- nickel gallium germanide (Ni3Ga3Ge2) in R3m, (10-14) surface plane, spin-restricted: DFT-r2SCAN surface energy 1.11 J/m²